α-GaN, manganese–silicon defect pair (Mn_Ga–Si_Ga), charge +1, spin 2, about Cs symmetry, nucleus: Mn with 4 N at 1.94 to 2.09 Å, part of the defect and with the most spin; DD-PBE0 on HSE06 geometries (remark: transition-metal guests' couplings missed their lab check; the orbital term is left out, and may be large); ⁵⁵Mn isotropic hyperfine coupling constant: -90.6 MHz; ⁵⁵Mn anisotropic hyperfine coupling b (A∥ = a + 2b): 20.8 MHz